First-principles data

O vacancy plus 2 extra H atoms near the interface between (001)-oriented bixbyite In₂O₃ and an amorphous Al₂O₃ overlayer, in the amorphous Al₂O₃, 1.9 Å away from interface 1 by r²SCAN (remark: one site in one model; includes a wider rearrangement of the stack; a lower structure may be missing; the passivant doesn't stay bonded at the defect; not checked against measurements) => binding energy (positive if bound) relative to 2 separate atoms of interstitial H 4.9 Å into the amorphous Al2O3 (Fermi level at the VBM of bixbyite In2O3) -0.46 eV, binding energy (positive if bound) relative to 2 separate atoms of interstitial H 4.9 Å into the amorphous Al2O3 (Fermi level at mid-gap of bixbyite In2O3) -0.46 eV, binding energy (positive if bound) relative to 2 separate atoms of interstitial H 4.9 Å into the amorphous Al2O3 (Fermi level at the CBM of bixbyite In2O3) -0.46 eV